1. α-cristobalite SiO2(101) with 4.9 Cl per nm², etch step (*O)3SiCl + HF(g) → (*O)2SiClF + *OH (HF breaking the Si-O back bond), 1.63 nm² cell: HSE06-D3(BJ)//r²SCAN+rVV10 (remark: not checked against measurements) pre-reaction adsorption energy (negative = favorable) -0.19 eV, E(product) − E(separated reactants) 0.64 eV, ΔE_rxn (separated reactants → product, best site found) -0.22 eV